Calculations on ordered InZr0.5Ti0.5 [P4mm] with PET-OMAD-S (machine-learned potential) yield a lowest Γ-point phonon frequency excluding acoustic modes (imaginary reported as negative) of 23.07 1/cm.

With DFT-HSE06, we obtain for InAl3Ga3P4Sb3 [Cm] a lowest Γ-point phonon frequency excluding acoustic modes (imaginary reported as negative) of 43.19 1/cm.

Calculations on HgZn3Te4 [Amm2] with CHGNet 0.3.0 (machine-learned potential) yield a lowest Γ-point phonon frequency excluding acoustic modes (imaginary reported as negative) of 18.19 1/cm.

Calculations on Ga2SSe2 [Imm2] with DFT-PBEsol yield a lowest Γ-point phonon frequency excluding acoustic modes (imaginary reported as negative) of 79.06 1/cm, an average high-frequency dielectric constant of 7.482 and a n∞ (orientational average) of 2.735.

With DFT-PBEsol, we obtain for InB4N5 [Imm2] (under an applied pressure of 3 GPa) a lowest Γ-point phonon frequency excluding acoustic modes (imaginary reported as negative) of 158.8 1/cm, a Tr(κL)/3 at room temperature of 80.89 W m⁻¹ K⁻¹ and a κl,avg (300 K, no isotope scattering) of 86.94 W m⁻¹ K⁻¹.

Calculations on TaCrC [P3m1] ((11-20) in-plane biaxial strain of +0.75%) with DFT-r2SCAN yield a lowest Γ-point phonon frequency excluding acoustic modes (imaginary reported as negative) of 184.0 1/cm.

With DFT-HSE06, we obtain for Ga5PAs2Sb2 [Imm2] a lowest Γ-point phonon frequency excluding acoustic modes (imaginary reported as negative) of 51.98 1/cm.

Calculations on Sr2CaInC [P4/mmm] with WC yield a lowest Γ-point phonon frequency excluding acoustic modes (imaginary reported as negative) of 55.21 1/cm.

Calculations on Ba2SrLa3Ca6 [I4mm] with DFT-PBEsol yield a lowest Γ-point phonon frequency excluding acoustic modes (imaginary reported as negative) of 37.34 1/cm.

Calculations on NbNi2 [Fd-3m] with HSEsol yield a lowest Γ-point phonon frequency excluding acoustic modes (imaginary reported as negative) of 52.30 1/cm.

Calculations on Sr4Au4BiSb3 [P-43m] with DFT-PBEsol yield a lowest Γ-point phonon frequency excluding acoustic modes (imaginary reported as negative) of 32.71 1/cm.

Calculations on Cu2SiO3 [Cmc21] ((100) in-plane biaxial strain of +1.6%) with PET-MAD-S 1.6+D3(BJ) (machine-learned potential) yield a lowest Γ-point phonon frequency excluding acoustic modes (imaginary reported as negative) of 57.30 1/cm.